With hybrid DFT (HSE06), we obtain for Sb substituting for Hg in Li2HgBr4 (P-42m) (1 in 4) a theoretical widest gap near the Fermi level of 2.276 eV, a theoretical gap between filled and empty levels of 0.511 eV, a net spin moment of the cell of 1 μB and a largest spin moment on one atom of 0.554 μB. With DFT (r2SCAN), we obtain for a neutral S-on-Se antisite in CsAcSSe (R3m) (28-atom cell) a theoretical widest gap near the Fermi level of 3.104 eV and a theoretical gap between filled and empty levels of 3.104 eV. With MS0, we obtain for a neutral Al antisite on the As site (Al_As) (site 1 of 4) in triclinic InAl5P2As4 (P1) (24-atom supercell) (remark: doubtful: the moment doesn't fit the electron count, so bands are partly filled on this k-mesh) a theoretical widest gap near the Fermi level of 0.675 eV and a theoretical gap between filled and empty levels of 0.000 eV. Calculations on Al substituting for Si in Cs2CoSiO4 (Cmc21) (1 in 4) with r2SCAN+rVV10 yield a theoretical widest gap near the Fermi level of 1.420 eV and a theoretical gap between filled and empty levels of 0.000 eV. Calculations on a Hf-on-La substitution (Hf_La) in rhombohedral LaY3O6 (R3) (1 of 4 replaced) with DFT (r2SCAN) yield a theoretical widest gap near the Fermi level of 4.061 eV and a theoretical gap between filled and empty levels of 0.485 eV. With DFT (r2SCAN), we obtain for an As-on-N substitution (As_N) (site 4 of 4) in monoclinic ZnAl4GeN6 (Cm) (1 of 18 replaced) a theoretical widest gap near the Fermi level of 2.397 eV and a theoretical gap between filled and empty levels of 2.397 eV. Calculations on a Ga-on-Hg substitution (Ga_Hg) in tetragonal Cd2Hg2SeTe3 (P-4m2) (1 of 8 replaced) with hybrid DFT (HSE06) yield a theoretical widest gap near the Fermi level of 0.418 eV and a theoretical gap between filled and empty levels of 0.000 eV. With r2SCAN0, we obtain for S substituting for Te (site 7 of 7) in Bi3Sb3Se2Te7 (P3m1) (1 in 21) a theoretical widest gap near the Fermi level of 1.331 eV and a theoretical gap between filled and empty levels of 1.331 eV. Calculations on a W-on-Bi substitution (W_Bi) in cubic Ba2AlBiO6 (Fm-3m) (1 of 4 replaced) with hybrid DFT (HSE06) yield a theoretical widest gap near the Fermi level of 1.152 eV and a theoretical gap between filled and empty levels of 0.000 eV. With GAM, we obtain for an Ir-on-As substitution (Ir_As) in orthorhombic Cu3AsS4 (Pmn2_1) (1 of 4 replaced) a theoretical widest gap near the Fermi level of 0.311 eV and a theoretical gap between filled and empty levels of 0.311 eV. As measured, undoped Cu3AsS4 (enargite, Pmn21) has a band gap of 1.3 eV. Calculations on rhombohedral CsSrF3 (R-3c) with hybrid DFT (HSE06) yield a theoretical widest gap near the Fermi level of 8.484 eV and a theoretical gap between filled and empty levels of 8.484 eV. Calculations on a neutral Te antisite on the Cr site (Te_Cr) in rhombohedral CsCrTe2 (R-3m) (28-atom supercell) with HISS yield a theoretical widest gap near the Fermi level of 0.971 eV, a theoretical gap between filled and empty levels of 0.000 eV, a net spin moment of the cell of 19 μB and a largest spin moment on one atom of 3.621 μB. With hybrid DFT (HSE06), we obtain for a neutral Si monovacancy (V_Si) in monoclinic Ge5Si (C2) (48-atom supercell) a theoretical widest gap near the Fermi level of 0.380 eV and a theoretical gap between filled and empty levels of 0.380 eV. Calculations on monoclinic H2Cu3O2F4 (P2_1/c) with hybrid DFT (HSE06) (remark: not the ground state) yield a theoretical widest gap near the Fermi level of 4.180 eV, a theoretical gap between filled and empty levels of 4.180 eV and a largest spin moment on one atom of 0.816 μB. With hybrid DFT (HSE06), we obtain for PbFCl-type YSF a theoretical widest gap near the Fermi level of 2.237 eV and a theoretical gap between filled and empty levels of 2.237 eV. Calculations on rhombohedral MgZn4S4Te (R3m) with PBE0 yield a theoretical widest gap near the Fermi level of 2.008 eV and a theoretical gap between filled and empty levels of 2.008 eV.